Computed values

Calculations on Br on O's site in α-quartz SiO2 [P3221] (net spin 1 μB at charge 0 and 0 μB at charge -1) with DFT (r2SCAN) (remark: such values missed their lab check) yield a Franck–Condon energy EFC in final charge state 0, from the ground-state geometry of initial charge state -1 of 2.51 eV, a Huang–Rhys factor S for relaxation in charge state 0 from the geometry of charge state -1 of 100, an accepting-mode phonon energy ħΩ for charge state 0, along the 0/-1 configuration coordinate of 22 meV, a Franck–Condon energy EFC in final charge state -1, from the ground-state geometry of initial charge state 0 of 1.76 eV, a Huang–Rhys factor S for relaxation in charge state -1 from the geometry of charge state 0 of 58 and an accepting-mode phonon energy ħΩ for charge state -1, along the 0/-1 configuration coordinate of 26 meV.

Calculations on Co at an interstitial site (Coᵢ) in 4H-silicon carbide (M_tot = 2 μ_B at q = +1, M_tot = 1 μ_B at q = 0, metastable state at q = +1) with hybrid DFT (HSE06) (remark: one charge is never the lowest (negative U); such values missed their lab check) yield a Franck–Condon energy EFC in final charge state +1, from the ground-state geometry of initial charge state 0 of 0.47 eV, a Huang–Rhys factor S for relaxation in charge state +1 from the geometry of charge state 0 of 12, an accepting-mode phonon energy ħΩ for charge state +1, along the +1/0 configuration coordinate of 32 meV, a Franck–Condon energy EFC in final charge state 0, from the ground-state geometry of initial charge state +1 of 0.46 eV, a Huang–Rhys factor S for relaxation in charge state 0 from the geometry of charge state +1 of 12 and an accepting-mode phonon energy ħΩ for charge state 0, along the +1/0 configuration coordinate of 32 meV.